Computed values

HfTaTe (space group P4/nmm, No. 129); PBE; formation energy from the elements: -0.44 eV per atom